According to r²SCAN+U, Li2V3O7 (P1) has a D_calc of 3.74 g/cm^3 and a ΔE vs. competing phases of 48 meV atom⁻¹.